4H-carborundum [P6₃mc, no. 186], P–C defect pair (P_C–Cᵢ), h configuration on the C sublattice, M(q = 0) = 1 μ_B, M(q = -1) = 0 μ_B by DD-r2SCAN → trap level E_t − E_v (0/-1) 2.48 eV, trap depth E_c − E_t (0/-1) 1.02 eV
rock salt lead monosulfide, substitutional Ga impurity at the Pb site (Ga_Pb) by HSE06 (remark: spin-orbit coupling matters here, and is left out; a charge may not be stable; this method missed its lab check) → trap level E_t − E_v (+1/-1) 0.71 eV, trap depth E_c − E_t (+1/-1) 0.09 eV
InAl3As4 [P-43m], Nb on Al's site, an ordered alloy by G₀W₀@r2SCAN + r2SCAN relaxation energies (remark: less sure for a partly filled d or f shell; a charge may not be stable; not converged with the cell's size; not checked against measurements) → trap level E_t − E_v (+2/+1) 0.38 eV
zinc-blende GaAs [F-43m], As on Ga's site next to Mg on Ga's site, in its lowest form at each charge by HSE06 → trap level E_t − E_v (0/-1) 1.05 eV, shift per unit pressure of the (0/-1) defect level measured from the valence band edge, E_T − E_V 22 meV/GPa, pressure derivative of the (0/-1) level depth below the conduction-band minimum 95 meV/GPa
orthorhombic ordered Mg₀.₅Zn₀.₅O [Pmc2₁, no. 26], substitutional Cu impurity at the Mg site (Cu_Mg), chemically ordered alloy by HSE06 (remark: less sure for a partly filled d or f shell; the host's gap may be too narrow; this method missed its lab check) → trap level E_t − E_v (+1/0) 0.68 eV, trap depth E_c − E_t (+1/0) 3.19 eV, trap level E_t − E_v (0/-1) 3.46 eV, trap depth E_c − E_t (0/-1) 0.41 eV
β-trisilicon tetranitride, O–O defect pair (Oᵢ–Oᵢ), N↑ − N↓ equivalent to 0 μB at q = -2 and 1 μB at q = -3, higher-lying local minimum at q = -2 by HISS (remark: one charge is never the lowest (negative U); the pair isn't bound at some charges; this method missed its lab check) → trap level E_t − E_v (-2/-3) 3.97 eV, trap depth E_c − E_t (-2/-3) 2.66 eV
orthorhombic silicon carbodiimide nitride [Aea2, no. 41], substitutional Al impurity at the C site (Al_C) by DD-RSH-CAM (remark: the carriers may be the host's own; this method missed its lab check) → trap level E_t − E_v (0/-1) 3.14 eV, trap depth E_c − E_t (0/-1) 4.32 eV
zinc blende ZnS [F4̄3m, no. 216], substitutional N impurity at the S site (N_S), overall spin moment 0 μB when the defect charge is +1, 1 μB when it is 0 by HSE06 (remark: it has rearranged away from the named sites) → trap level E_t − E_v (+1/0) 0.12 eV, trap depth E_c − E_t (+1/0) 3.26 eV